DFT (PBEsol) predicts that ordered In0.5Sc0.5N in P3m1, No. 156 has a cell volume per atom of 15 Å^3/atom.